Simulation summary

crystal & symmetry & method & result \\
\hline
Y3Cu2Ga9 & No. 71 & DFT-r2SCAN & principal EFG component V_zz at the Cu site -1.10 ×10²¹ V/m²; η_Q(Cu) 0.32; absolute value of the nuclear quadrupole coupling constant of copper 5.85 MHz; highest ν_NQR(Cu) 2.98 MHz \\
YScC & No. 12 & r2SCAN+rVV10 & principal EFG component V_zz at the Y site -2.00 ×10²¹ V/m²; η_Q(Y) 0.73; principal EFG component V_zz at the Sc site 0.81 ×10²¹ V/m²; η_Q(Sc) 0.30; absolute value of the nuclear quadrupole coupling constant of scandium 4.29 MHz; highest ν_NQR(Sc) 0.911 MHz \\
V3Ni4Pt & No. 139 & DFT-r2SCAN & principal EFG component V_zz at the Ni site 1.40 ×10²¹ V/m²; η_Q(Ni) 0.81; absolute value of the nuclear quadrupole coupling constant of nickel 5.47 MHz; highest ν_NQR(Ni) 3.02 MHz \\
CaPbSn2S4 & No. 10 & r2SCAN+rVV10 & principal EFG component V_zz at the Ca site 0.28 ×10²¹ V/m²; η_Q(Ca) 0.23; absolute value of the nuclear quadrupole coupling constant of calcium 0.275 MHz; highest ν_NQR(Ca) 0.059 MHz; principal EFG component V_zz at the Pb site -0.76 ×10²¹ V/m²; η_Q(Pb) 0.85 \\
Mg5In4Ga & No. 123 & DFT-r2SCAN & principal EFG component V_zz at the Ga site -3.28 ×10²¹ V/m²; η_Q(Ga) 0.00; absolute value of the nuclear quadrupole coupling constant of gallium 13.6 MHz; highest ν_NQR(Ga) 6.79 MHz \\
Rb2NpPu2Se6 & No. 12 & r2SCAN+rVV10 & principal EFG component V_zz at the Rb site -4.05 ×10²¹ V/m²; η_Q(Rb) 0.06; absolute value of the nuclear quadrupole coupling constant of rubidium 13.1 MHz; highest ν_NQR(Rb) 6.54 MHz \\
Mg3Rh2Cu3 & No. 47 & DFT-r2SCAN & principal EFG component V_zz at the Rh site -3.01 ×10²¹ V/m²; η_Q(Rh) 0.86 \\
Ba2NiIr3Sn4 & P-4m2 & DFT-r2SCAN & principal EFG component V_zz at the Ba site 3.27 ×10²¹ V/m²; η_Q(Ba) 0.60; absolute value of the nuclear quadrupole coupling constant of barium 18.7 MHz; highest ν_NQR(Ba) 9.87 MHz; principal EFG component V_zz at the Ni site 1.84 ×10²¹ V/m²; η_Q(Ni) 0.00 \\
GdCdSn2 & No. 123 & DFT-r2SCAN & principal EFG component V_zz at the Sn site 19.2 ×10²¹ V/m²; η_Q(Sn) 0.43 \\
eta-Cu2In & - & DFT-r2SCAN & principal EFG component V_zz at the In site 5.95 ×10²¹ V/m²; η_Q(In) 0.00; absolute value of the nuclear quadrupole coupling constant of indium 111 MHz; highest ν_NQR(In) 18.5 MHz \\
(NH4)2Mn3(P2O7)2·2H2O & No. 14 & r2SCAN+U+rVV10 & principal EFG component V_zz at the N site -1.25 ×10²¹ V/m²; η_Q(N) 0.98; absolute value of the nuclear quadrupole coupling constant of nitrogen 0.617 MHz; highest ν_NQR(N) 0.614 MHz \\
HfZrNiSi2 & C2/m & DFT-r2SCAN & principal EFG component V_zz at the Hf site 9.11 ×10²¹ V/m²; η_Q(Hf) 0.40; absolute value of the nuclear quadrupole coupling constant of hafnium 742 MHz; highest ν_NQR(Hf) 156 MHz; principal EFG component V_zz at the Zr site -2.54 ×10²¹ V/m²; η_Q(Zr) 0.33 \\
Ca3NiP4 & Immm & DFT-r2SCAN & principal EFG component V_zz at the Ni site -9.20 ×10²¹ V/m²; η_Q(Ni) 0.10; absolute value of the nuclear quadrupole coupling constant of nickel 36.0 MHz; highest ν_NQR(Ni) 18.0 MHz; principal EFG component V_zz at the P site 9.36 ×10²¹ V/m²; η_Q(P) 0.58 \\
K2ZnS2 & No. 72 & r2SCAN+rVV10 & principal EFG component V_zz at the K site -1.36 ×10²¹ V/m²; η_Q(K) 0.61; absolute value of the nuclear quadrupole coupling constant of potassium 1.98 MHz; highest ν_NQR(K) 1.05 MHz; principal EFG component V_zz at the Zn site -1.18 ×10²¹ V/m²; η_Q(Zn) 0.34 \\
CaLa2Zn8 & Immm & DFT-r2SCAN & principal EFG component V_zz at the Ca site -1.22 ×10²¹ V/m²; η_Q(Ca) 0.83; absolute value of the nuclear quadrupole coupling constant of calcium 1.20 MHz; highest ν_NQR(Ca) 0.239 MHz; principal EFG component V_zz at the La site -6.15 ×10²¹ V/m²; η_Q(La) 0.81 \\
PuFe2Si2 & No. 12 & DFT-r2SCAN & principal EFG component V_zz at the Fe site -1.37 ×10²¹ V/m²; η_Q(Fe) 0.47; principal EFG component V_zz at the Si site 2.27 ×10²¹ V/m²; η_Q(Si) 0.24 \\